Calculated properties

vdW-DF2 predicts that orthorhombic Cs2AgF4 [Cmce] has a spin moment of Ag of 0.52 μB.